Calculated properties

## monoclinic P21/c HfO2 co-doped with Sr (3.12%) and W (3.12%) on the cation sublattice, stress-free, one quasi-random Hf30SrWO64 cell
r2SCAN+rVV10 results
effective coordination number of Sr: 6.8
mean bond length of Sr: 2.363 Å
effective coordination number of Hf: 6.7
mean bond length of Hf: 2.126 Å
effective coordination number of W: 6.3
mean bond length of W: 1.975 Å

## dissociation of aqueous [Mg(C6H4O2)(H2O)4] into [Mg(C6H4O2)(OH)(H2O)2]⁻, H⁺ and H2O, ligand, in any protonation state: catecholate
ωB97M-V/SMD//B3LYP-D4 with no outer waters and a literature proton hydration energy results
remark: this method missed its lab check; the method's mean absolute error on like measurements is 4.1 log units
pKa at 25 °C: 13.1
standard Gibbs energy of reaction at 25 °C: 74.8 kJ/mol

## bilayer of α-In2Se3-type In2Te3 (fourfold side down) in AbBcA BcCaB stacking, sites lettered from the bottom, anions in capitals
rev-vdW-DF2 results
remark: not checked against measurements; rough, as the gap is nearly or fully closed; a layer's own planes slip at some shifts, so it may keep its form only by symmetry
valence band maximum relative to the vacuum above: -5.636 eV
conduction band minimum relative to the vacuum above: -5.619 eV

## amorphous In-Zn oxide (In:Zn = 1:5), Zn atom (with a share of the trapped electrons; neighbours O at 2.01, 2.01 and 2.04 Å; nearest metal Zn at 2.60 Å; 1.99 Å from the defect) at an O vacancy (charge 0; the missing O was bonded to 1 In and 3 Zn; nearest metals Zn at 1.7 Å, Zn at 1.9 Å, Zn at 2.0 Å, In at 2.6 Å and Zn at 3.1 Å)
LAK on r2SCAN geometries results
remark: such values missed their lab check; a learned potential made the glass; it may ionize in a larger cell
quadrupole coupling C_Q of ⁶⁷Zn: 12.5 MHz
field-gradient asymmetry η: 0.33